[rev-vdW-DF2] intralayer interstitial N in free-standing monolayer MoSe2 (2H phase) (remark: the same atoms are lower as another defect; such values missed their lab check): ε(+/0) − E_v = 0.22 eV, E_c − ε(+/0) = 1.28 eV, ε(+1/0) − E_vac = -5.32 eV, ε(0/-) − E_v = 1.59 eV, E_c − ε(0/-) = -0.10 eV, ε(0/-1) − E_vac = -3.94 eV
[PBE0-D3(BJ)] gaseous LaCl2(NH2): interatomic distance between the central lanthanum atom and the chlorine atom of the ligand = 2.612 Å, interatomic distance between the central lanthanum atom and the nitrogen atom of the ligand = 2.211 Å, IAO atomic charge at the La center = 1.22 e, net atomic charge of the central lanthanum atom by Bader partitioning = 2.10 e
[RPBE at r²SCAN's lattice] monoclinic HfO2 (P21/c), C on O's site next to Nb on Hf's site, charge +3, at a 3-fold site of O, C1 symmetry, local vibrational mode: the only one (remark: its lab check passed, but had no case like this; the structure may be metastable in r2SCAN): harmonic vibrational wavenumber = 911 cm-1
[PBEsol on rescaled r²SCAN geometries (VASP)] GaAs (F-43m, no. 216), Zn_Ga at the (111) intrinsic stacking fault, charge -1 (remark: not checked against measurements; uncertain by about 0.005 eV from the potential step across the fault): dopant segregation energy at the site closest to the fault plane, taken from the side of the polar fault with the lower dopant energy, negative values meaning segregation is favored = 0.019 eV, minimum segregation energy over sites near the planar fault, for the side of the polar fault on which the defect has the lower energy, negative if bound to the fault = 0.007 eV
[B2GP-PLYP-D3(BJ)//ωB97X-D3(BJ)] the gas-phase dissociative ionization e⁻ + TiCp(OMe)2 → TiCp(OMe) + OCH3⁺ (rearranged) + 2 e⁻ (remark: not checked against measurements): 0 K thermochemical limit for the reaction = 11.65 eV
[transition-state theory on r²SCAN+rVV10] bare W(110), reaction [C5H7O2]* + HfI4 → I* + [C5H7O2]HfI3* at a full inhibitor layer of acetylacetone (enol) (bound by Hacac → C5H7O2* + ½ H2; 2.7 per nm²), 1.48 nm² cell, gas at 10 Pa (remark: not checked against measurements; the product can fall back, so it assumes a further step that takes 1 s; with estimated vibrations): log10 of net reaction events per site per second at 150 °C, disregarding competing reactions = -13.9, log10 of net reaction events per site per second at 250 °C, disregarding competing reactions = -12.7, log10 of net reaction events per site per second at 350 °C, disregarding competing reactions = -12.9
[TASK on r²SCAN+rVV10 geometries] w-Al0.67Sc0.33N(0001) capacitor (Al(111) electrodes, shorted, V = 0), 8 cation planes thick, ordered alloy with zigzag chains of the rarer cation, fcc Al strained to fit the film, abrupt single-domain model, with 1 N removed and 1 O added for each outermost cation at its top interface, polarized toward the top interface (remark: the same calculation in HSE06 missed its lab check; an electrode reconstructed; carriers spilled into the film in r2SCAN+rVV10, so barriers and fields reflect a pinned band edge, not the interface): electron Schottky barrier height with polarization pointing away from the interface = 1.00 eV, electron Schottky barrier height with polarization pointing toward the interface = -0.40 eV, hole barrier height for polarization directed away from the interface = 2.65 eV, hole Schottky barrier height with polarization pointing toward the interface = 4.04 eV
[transition-state theory on PBEsol] isolated Zn adatom on H-covered Si(111) (H bound 1:1 to the top-layer Si atoms) (remark: the same calculation in r2SCAN+rVV10 missed its lab check on barriers; the prefactor is assumed, and may be tenfold off; only a scale, as the barrier is under 3 kT): jump rate per path along the easiest diffusion direction at 25 °C = 2.7e+12 s⁻¹, jump rate per path along the easiest diffusion direction at 100 °C = 4e+12 s⁻¹, jump rate per path along the easiest diffusion direction at 250 °C = 6.8e+12 s⁻¹, jump rate per path along the easiest diffusion direction at 400 °C = 9.8e+12 s⁻¹
[HSE06 ΔSCF] SiO2 on (1-100) GaN, mean line of the regular N atoms inside the GaN in a stack (remark: one small model of the interface): nitrogen 1s core-electron binding energy (ref. GaN VBM, single-line experimental calibration) = 395.31 eV
[r²SCAN on r²SCAN+rVV10 geometries] Ta3N5 glass, reaction Ta-N + HF → Ta-F + H-N of one molecule with one Ta-N bond, at one 2.11 Å bond picked for a low transition state, with the attacked Ta bonded to 7 N, and the leaving N to 3 Ta at angles of 91° and 138° to the bond (remark: the same calculation in r2SCAN+rVV10 missed its lab check on reaction energies; a learned potential made the glass; other bonds change too; the search is unsure in glasses with a metal; the molecule splits at another bond first; the attacked bond doesn't fully break): E(product) − E(empty glass) − E(free molecule) = -0.70 eV
[r²SCAN-D4/SMD//B3LYP-D4] aqueous reaction of HF2⁻ with [In(OH)3-OSi(OH)3]⁻ (a cluster representing a silicate of In) that breaks the In–O bond, 3 further explicit waters, etchant at 1 mol/L, a path on which the metal first binds the new group (remark: this method missed its lab check; continuum solvation is poor at so high a charge; includes the metal's uptake of water; the metal may hold too few waters; forms with a further bridge, which can be much lower, were left out): G_rel of intermediate 3 (bond intact, new non-H2O ligand on metal, zero at separated reactants, 25 °C) = -27.6 kJ mol⁻¹, fourth transition-state free energy with respect to infinitely separated reactants (indium–oxygen bond cleavage, 25 °C) = -18.2 kJ mol⁻¹, Gibbs free energy of the product complex relative to the separated reactants at 25 °C = -34.9 kJ mol⁻¹
[scalar-relativistic LDA] Ne + In system (two neutral atoms in free space), lowest electronic state found, spin-unrestricted (remark: unlike r2SCAN's): net number of unpaired spins at a separation of 1 Å = 1
[optB88-vdW//rev-vdW-DF2] breakdown of AlH(CH3)I already adsorbed on Al/Sc-terminated Al3Sc(111) into AlHI* and CH3* (remark: this method puts whole depositions too far uphill): reaction energy at infinite separation of the adsorbed species = 0.19 eV
[r²SCAN-D4//ωB97X-D3(BJ)] reaction CF3COOH(g) + e⁻ → CF3CO⁻(g) + OH(g), parent molecule: trifluoroacetic acid (remark: not checked against measurements): 0 K thermochemical limit for the reaction = 3.21 eV
[LAK on r²SCAN geometries] amorphous In-Ga-Zn oxide (In:Ga:Zn = 4:1:1), O atom (bonded to 3 In and 1 Zn at 1.96 to 2.20 Å), defect-free, quenched sample 4 (remark: such values missed their lab check; a learned potential made the glass): ¹⁷O quadrupole coupling constant (C_Q) = -1.55 MHz
[binary-encounter-Bethe (BEB) theory on Hartree-Fock orbitals with an ωB97M-V threshold] gaseous SnH2(iPr), name: dihydrido(isopropyl)tin (remark: not checked against measurements): σ_ion (total, electron impact, 8 eV) = 0.0707 Å², σ_ion (total, electron impact, 10 eV) = 0.478 Å², σ_ion (total, electron impact, 12 eV) = 1.13 Å², σ_ion (total, electron impact, 15 eV) = 2.62 Å², σ_ion (total, electron impact, 20 eV) = 5.71 Å², σ_ion (total, electron impact, 30 eV) = 9.90 Å²